First-principles data

When CH3CH2O(ads) on Mo(110) is calculated with rev-vdW-DF2, the shortest bond from adsorbate O to surface Mo is 2.13 Å, the C-H bond length within the adsorbate is 1.10 Å, the C-C bond length within the adsorbate is 1.51 Å and the C-O bond length within the adsorbate is 1.46 Å.